crystal  case  method  remark  result
a-Al–Hf–O (25 at.% Al, 12.5 at.% Hf and 62.5 at.% O)  Si incorporated on the O site (SiO)  HSE06  this method missed its lab check; a learned potential made the glass; only 2 of 6 sites gave a value  standard deviation of the vertical +2 → +1 trap level above the valence band edge, taken over sites 0.14 eV
a-Al₀.₆Si₀.₄O₁.₇  -  r²SCAN+rVV10  a learned potential made the glass; this method failed its lab check; its conductivities tend to be low  Allen–Feldman (AF) thermal conductivity at T = 300 K 1.10 W m-1 K-1; thermal diffusivity at 300 K 0.522 mm²/s
a-Si₀.₇Al₀.₃O₁.₈₅  -  r²SCAN+rVV10  a learned potential made the glass; this method failed its lab check; its conductivities tend to be low  Allen–Feldman (AF) thermal conductivity at T = 300 K 0.975 W m-1 K-1; thermal diffusivity at 300 K 0.540 mm²/s
amorphous Sn14.2In12.8Si8.5O64.5  -  r²SCAN+rVV10  a learned potential made the glass  density (d) 5.706 g/cm3; Young modulus 99.686 GPa; mean coordination of the cations 5.308; average bond length d_avg 2.017 Å; energy of formation ΔE_f -2.036 eV atom⁻¹